Simulation summary

RbLaSeTe (R3m, no. 160) by LC-ωPBE -> calculated band-gap energy 6.9 eV